Calculated properties

Compound & Symmetry & Functional & Remark & Result \\
\hline
CaPbTi$_{2}$O$_{6}$ & Pmm2 & DFT (r2SCAN) & doubtful & hole mass (harmonic mean over directions) 1.385 m_e \\
BaSrSn$_{2}$N$_{4}$ & I$\bar{4}$ & rev-vdW-DF2 & - & hole mass (harmonic mean over directions) 1.101 m_e \\
BaPbWO$_{6}$ & P312 & DFT (r2SCAN) & doubtful & hole mass (harmonic mean over directions) 4.928 m_e \\
HfSn2SiO8 & I-4m2 & DFT-PBEsol & - & hole mass (harmonic mean over directions) 3.173 m_e; shear modulus (Hill average) 59.45 GPa; Young's modulus (Hill average) 161.2 GPa; elastic constant C11 300.9 GPa; elastic constant C12 79.67 GPa \\
Ti$_{2}$Rh$_{2}$BiAs & P$\bar{4}$m2 & MGGAC & - & hole mass (harmonic mean over directions) 0.579 m_e \\
Ca$_{4}$SeSF$_{4}$ & C2/m & r2SCAN+D3(BJ)-ATM & doubtful & hole mass (harmonic mean over directions) 1.038 m_e \\
Sc$_{2}$InAlN$_{4}$ & R3m & DFT-PBEsol & - & hole mass (harmonic mean over directions) 0.608 m_e; shear modulus (Hill average) 135.1 GPa; Young's modulus (Hill average) 334.4 GPa; elastic constant C11 411.1 GPa; elastic constant C12 127.7 GPa \\
Na$_{2}$YScSeS$_{3}$ & Pm & r2SCAN+D3(BJ) & - & hole mass (harmonic mean over directions) 0.537 m_e \\
InGaSSe & C2/m & DFT (LDA) & - & hole mass (harmonic mean over directions) 0.401 m_e \\
MgZn$_{3}$Sn$_{4}$As$_{8}$ & P1 & r2SCAN+rVV10 & - & hole mass (harmonic mean over directions) 0.115 m_e \\
Mg$_{4}$SnGe$_{3}$N$_{8}$ & P1 & DFT-PBEsol & - & hole mass (harmonic mean over directions) 0.566 m_e; shear modulus (Hill average) 76.84 GPa; Young's modulus (Hill average) 196.2 GPa; highest zone-centre vibration of the computed cell 745.7 cm⁻¹; energy of mixing from MgGeN2 and MgSnN2 in the Pna21 structure 9.703 meV/atom; Poisson's ratio (Hill average) 0.277 \\
CdHgZn2Se4 & P-42m & SOGGA & - & hole mass (harmonic mean over directions) 0.091 m_e \\
RbNaZnO$_{2}$ & I4mm & hybrid DFT (HSE06) & doubtful & hole mass (harmonic mean over directions) 2.207 m_e \\
Mg$_{3}$CdSTe$_{3}$ & R3m & rev-vdW-DF2 & - & hole mass (harmonic mean over directions) 0.328 m_e \\
MgCuAgHfTe$_{4}$ & I$\bar{4}$ & optB86b-vdW & - & hole mass (harmonic mean over directions) 1.398 m_e \\
LiAg$_{3}$ZrSe$_{4}$ & P$\bar{4}$3m & TM & - & hole mass (harmonic mean over directions) 0.602 m_e \\